When B$_{2}$Os$_{2}$Th (Fddd) is calculated with r2SCAN, the density is 13.89 g/cm³, the energy above competing phases is -92 meV/atom, the cohesive energy is 7.49 eV/atom and the states at Fermi level is 0.27 per eV per atom.
We ran r²SCAN+rVV10 on AsKS$_{2}$Sc$_{2}$ (P6$_{3}$/mmc) and found that its net moment is 0.0 μB/atom.
We ran learned potential, on a structure that it relaxed and DFT didn't on the (20-21) surface of MnPRh (P-62m) and found that its adsorption energy of H by a learned potential, on a structure that it relaxed and DFT didn't is -0.44 eV, its adsorption energy of S by a learned potential, on a structure that it relaxed and DFT didn't is -1.55 eV and its adsorption energy of H less that of S by a learned potential, on a structure that it relaxed and DFT didn't is 1.11 eV.
We ran r2SCAN on C$_{2}$Ir$_{2}$Zr$_{3}$ (R-3m) and found that its net moment is 0.0 μB/atom.
When RbKTa2O6 (Fm-3m) is calculated with HSE06, the calculated band gap is 3.5 eV.
When BBaNO (P2$_{1}$/c) is calculated with HSE06, the net moment is 0.0 μB/atom.
We ran r2SCAN on Zr6C5As2 (P-3m1) and found that its energy of formation is -0.9 eV/atom.
When the (110) surface of FO$_{2}$V (P4/n) is calculated with r²SCAN+rVV10, the surface energy is 0.2 J/m2.
We ran r2SCAN on B$_{2}$BeFe$_{4}$Ge (I4/mcm) and found that its calculated band gap is 0.0 eV.
We ran r²SCAN0 on HgO$_{32}$Sr$_{16}$Zr$_{7}$ (P-1) and found that its calculated band gap is 1.9 eV.
We ran r2SCAN on AlCoIr$_{6}$ (P4/mmm) and found that its energy of formation is -0.2 eV/atom.
When the (111) surface of BNiTa (Cmcm) is calculated with r2SCAN, the adsorption energy of whole CH4 in r2SCAN is -0.30 eV.
We ran r²SCAN+rVV10 on BeCa$_{6}$F$_{30}$Th$_{6}$ (R-3) and found that its volume is 14 Å³/atom.
We ran HSE06 on Br$_{2}$I$_{2}$MgNa$_{2}$ (Cmmm) and found that its calculated least direct gap is 4.76 eV and its calculated band gap with spin-orbit coupling is 4.55 eV.
We ran r²SCAN+rVV10 on Ag$_{12}$Cd$_{5}$GdInSe$_{12}$Sn$_{5}$Te$_{12}$ (C2) (remark: the magnetic order is undecided) and found that its net moment is 0.1 μB/atom.
When AsB$_{2}$P (Pmc2$_{1}$) is calculated with r²SCAN+rVV10, the energy of formation is -0.3 eV/atom.
When LiCa2Os3 (P63/mmc) is calculated with LDA, the energy of formation is 0.0 eV/atom.
When InO$_{4}$V (P-1) is calculated with r²SCAN+rVV10, the energy of formation is -2.3 eV/atom.
When ZrRu3Al2 (Cmmm) is calculated with RPBE, the adsorption energy of N by RPBE is -0.71 eV.
When Ni$_{4}$Pt$_{2}$VW$_{2}$ (Immm) is calculated with r2SCAN, the net moment is 0.0 μB/atom.
When GaTe$_{2}$Tl (I4/mcm) is calculated with HSE06, the calculated band gap is 0.9 eV. Experiment gives GaTe2Tl (I4/mcm) a band gap of 1.2 eV (indirect).
When NaOH·H$_{2}$O (P2$_{1}$/c) is calculated with r²SCAN+rVV10, the bulk modulus is 27 GPa.
We ran r2SCAN on AlF$_{8}$LiMg$_{2}$ (P-42$_{1}$m) and found that its calculated band gap is 7.3 eV.
We ran HSE06 on chopinite Mg$_{3}$O$_{8}$P$_{2}$ (P2$_{1}$/c) and found that its calculated band gap is 7.3 eV.